crystal  space group  system  method  remark  result
Sr6Sb3O2  -  (101) film, about 15 Å thick (on the ordered crystal's own axes), with N for the outermost O  DFT-r2SCAN  -  work function 3.38 eV
TaMo7  #123  neutral Mo_Ta, 32-atom cell, Ta-rich  DFT-PBEsol  -  formation energy 0.61 eV
MgCu2SiS2Se2  #42  -  HSE12  -  calculated band gap 2.83 eV
Ba5Sr2  #166  (11-20) facet, 6.8 Å film  DFT-HSE06  -  calculated band gap 0.00 eV
AuAg2In  #119  (100) facet, 6.3 Å film  WC  -  work function 4.31 eV
TiCoNiGa  #216  (110) facet, 6.1 Å film  DFT-r2SCAN  -  density of states within about 0.2 eV of the Fermi level 0.418 states/eV per atom; spin polarisation near the Fermi level -2.94 %; largest spin moment on one atom 1.074 μB
In6N5As  #8  neutral Va_In (site 1 of 4), 36-atom cell, from the pure elements  SevenNet-l3i5 (machine-learned potential)  -  formation energy 1.82 eV
Y5Co2Cu  Fmmm  neutral Cu-on-Co antisite, 32-atom cell  DFT-HSE06  -  density of states within about 0.4 eV of the Fermi level 0.801 states/eV per atom
PtSSe  #164  2D sheet, 1 layer  rVV10  doubtful  ionization energy 6.48 eV
V2Pd9Bi  P4/mmm  neutral Pd vacancy (site 1 of 4), 24-atom cell, from the pure elements  DFT-r2SCAN  -  formation energy 0.72 eV
scheelite lutetium orthoniobate  #88  -  MACE-MPA-0 (machine-learned potential)  -  lowest optical phonon at the zone centre (negative if imaginary) 101.7 cm⁻¹
Ta5Mo4Pt  #123  -  r2SCAN+SOC  -  density of states within about 0.2 eV of the Fermi level 0.647 states/eV per atom